DFT results

According to HSE06@PBE, Sn$_{3}$Ge$_{3}$N$_{8}$ (C2, No. 5) (ε_[100] = +1%, uniaxial) has a calculated band gap of 1.8 eV.